Compound, System, Functional, Remark, Energy relative to 0.667 rutile TiO2 + 0.333 rutile SnO2 [meV per formula unit]
a (110) superlattice of rutile TiO2 and SnO2, "2 and 1 cation planes in turn, stress-free", r²SCAN+rVV10, not checked against measurements; the rutile cell can't hold a distortion that may lower it, 87.3